Simulation summary

BrILi₂(0 1 0) slab (Cm), film thickness 10.8 Å / r²SCAN+D3(BJ)-ATM / calculated smallest direct gap: 5.146 eV
Ru-Rh compound Ru₃Rh (Imm2), (1 0 0) slab, film thickness 4.0 Å / HSEsol / calculated band gap: 0.0 eV
niobium trisulfide-I, two-dimensional crystal, 2-layer stack / HSE06+D3 / ionization energy: 5.4 eV
Mg-Zn-In compound Mg₃ZnIn₂ (P4/mmm), (1 1 0) slab, film thickness 4.4 Å / DFT-r2SCAN / work function: 3.8 eV
TlCrVI6 (P312) / DFT-PBEsol / shear modulus (Hill average): 8.77 GPa / Young's modulus (Hill average): 22.71 GPa / elastic constant C11: 41.29 GPa / elastic constant C12: 17.80 GPa / elastic constant C13: 13.02 GPa / elastic constant C33: 16.75 GPa
Mg₂STe (I-42d) / DFT-PBEsol / density: 3.156 g/cm³ / mean distance to the nearest neighbour: 2.543 Å / lattice constant a: 6.058 Å / lattice constant c: 11.95 Å / mean distance from Mg to its 2 nearest neighbours: 2.466 Å
Ru-Co compound Ru₃Co₂ (P-3m1) / MACE-MPA-0 (machine-learned potential) / volume: 13 Å³/atom
Mg-Sc-Hf compound MgSc₂Hf (R-3m) / r²SCAN+SOC (remark: doubtful: it includes the strain energy of another functional's geometry) / energy of formation: 0.0 eV/atom
3R-calcium digermanide(11-20) slab, film thickness 9.9 Å / DFT-r2SCAN / work function: 3.7 eV
hafnium zirconium titanium nitride Hf₅ZrTi₂N₄ (P1), B incorporated on the N sublattice (B(N)) (next to 3 Hf, 2 Ti and 1 Zr), site fraction 1/12 / BEEF-vdW (remark: doubtful: it includes the strain energy of another functional's geometry) / substitution energy: 2.3 eV
As₂Ge₂KNa(11-20) slab (P3m1), film thickness 5.7 Å / HSE03 / ionization energy: 3.6 eV
tantalum niobium vanadium carbide Ta₃Nb₂VC₆ (C2/m) / BEEF-vdW / density of states within about 0.4 eV of the Fermi level: 0.419 states/eV per atom